crystal  symmetry  functional  magnetic moment [μB/atom]
HfO (hafnium monoxide)  P-62m, #189  r2SCAN  0.0
SrHgCl  P4/nmm, #129  r2SCAN+rVV10  0.0
SrPt2Sb2  P4/nmm  r2SCAN  0.0
NbOCl3·H2O  P21/c  r2SCAN  0.0
RbLa3Te4  R-3m  r2SCAN  0.0
Zn(HCO2)2  Imm2  r2SCAN  0.0
Cs9Au2  R-3  r2SCAN  0.0
Ti3ZnO  Pm-3m, #221  r2SCAN  0.0
TaOsSb  P4/nmm, #129  r2SCAN  0.0
Li4FeSb2  Cm  r2SCAN  0.0
ReZn4  I4/m, #87  PBEsol  0.0
SrPdN  P4/mmm, #123  r2SCAN+rVV10  0.0